InGaZnO4 (amorphous), O atom (bonded to 1 In, 1 Ga and 2 Zn; 1.84 Å from the defect) at interstitial H (charge +1; as a hydroxyl; nearest metals Zn at 2.2 Å, Ga at 2.3 Å, In at 2.4 Å, In at 2.6 Å and Zn at 2.7 Å) by DFT (r2SCAN) (remark: not checked against measurements; a learned potential made the glass; without the cell's charged background, about 0.2 eV higher per unit of positive charge; with the core hole its sign may differ) -> initial-state O 1s binding-energy shift (relative to its element's mean in the defect-free film) 0.16 eV, initial-state O 1s binding-energy shift (relative to the same atom without the defect) 0.21 eV